Computed values

HSE predicts that CrRbS₂ (space group R3m) (under biaxial strain of -1% in the (10-10) plane) has a largest spin moment on one atom of 3.042 μB, an energy relative to the unstrained cell of 1.721 meV/atom and a mean in-plane stress, positive in tension of -1.295 GPa.
r²SCAN predicts that In2Al2As3P (space group Pmm2) has an energy of formation of -0.5 eV/atom.
r2SCAN+D3(BJ)-ATM gives AlO₄V (space group F-43m) a calculated band gap of 3.8 eV.
PBEsol+DMFT predicts that F₆NaRh (space group R-3) (under biaxial strain of -2.4% in the (0001) plane) has a calculated band gap of 0.6 eV.